| Compound | Case | Functional | Remark | Result |
|---|---|---|---|---|
| a-InGaZnO4 obtained at a quenching rate of 270 K ps⁻¹ | In atom (with a share of the trapped electrons; neighbours O at 2.06, 2.15 and 2.23 Å; nearest metal Ga at 2.57 Å; 3.79 Å from the defect) at interstitial H (charge -1; as a hydroxyl; nearest metals Zn at 2.6 Å, Zn at 2.7 Å, Zn at 2.8 Å, In at 2.9 Å and In at 3.3 Å) | r2SCAN meta-GGA | such values missed their lab check, which had only other elements; a learned potential made the glass; metals trap two of the electrons, and in HSE06 such forms are almost never as stable as charge +1; includes a lasting rearrangement of the glass | C_Q(¹¹⁵In) -352 MHz; η (EFG) 0.34 |
| a-In–Ga–Zn–O with cation ratio In:Ga:Zn = 2:3:1 | In atom (bonded to 5 O at 2.04 to 2.33 Å), defect-free, melt-quenched sample 2 | HSE06 on r2SCAN geometries | such values missed their lab check, which had only other elements; a learned potential made the glass | C_Q(¹¹⁵In) -229 MHz |